HSE06 run on Cs3VCl6 [P21/c] finished: magnitude of the largest V magnetic moment within atomic spheres = 1.76 Bohr magnetons
HSE06 run on SnFe2BiO6 [P1] finished: magnitude of the largest Fe magnetic moment within atomic spheres = 3.95 Bohr magnetons, magnitude of the largest O magnetic moment within atomic spheres = 0.10 Bohr magnetons
HSE06 run on SnMn2Tl3F9 [P-3m1] finished: magnitude of the largest Mn magnetic moment within atomic spheres = 4.23 Bohr magnetons
HSE06 run on MnHfBr6 [P-31c] finished: magnitude of the largest Mn magnetic moment within atomic spheres = 4.55 Bohr magnetons
HSE06 run on Cr2Li6O7 [P-1] finished: magnitude of the largest Cr magnetic moment within atomic spheres = 1.62 Bohr magnetons
HSE06 run on Cs3KN2O6 [P-3m1] finished: magnitude of the largest N magnetic moment within atomic spheres = 0.28 Bohr magnetons, magnitude of the largest O magnetic moment within atomic spheres = 0.10 Bohr magnetons
HSE06 run on Re2CdBa3O9 [P-3m1] finished: magnitude of the largest Re magnetic moment within atomic spheres = 0.79 Bohr magnetons, magnitude of the largest O magnetic moment within atomic spheres = 0.11 Bohr magnetons
HSE06 run on EuMoP2O8 [P-1] finished: magnitude of the largest Eu magnetic moment within atomic spheres = 6.32 Bohr magnetons, magnitude of the largest Mo magnetic moment within atomic spheres = 1.45 Bohr magnetons